Formula, Case, Method, Remark, Result
diamond cubic silicon, "Bi–Au defect pair (Bi_Si–Au_Si), M_tot = 3 μ_B at q = +1, M_tot = 2 μ_B at q = 0, metastable state at q = 0", hybrid DFT (HSE06), "the spin is unsure; such barriers missed their lab check, and real ones can be far lower", "Marcus barrier height for electron trapping at the defect with charge +1 1.79 eV; classical hole-capture energy barrier from the crossing of the configuration-coordinate curves, initial charge 0 0.06 eV; activation barrier for capture of a hole at charge 0, Marcus model 0.06 eV"
m-hafnium oxide, "H–W defect pair (H_i–W_Hf), μ_tot(q = +3) = 0 μB, μ_tot(q = +2) = 1 μB", DD-r2SCAN, "the pair isn't bound at some charges; such barriers missed their lab check, and real ones can be far lower", Marcus barrier height for electron trapping at the defect with charge +3 1.88 eV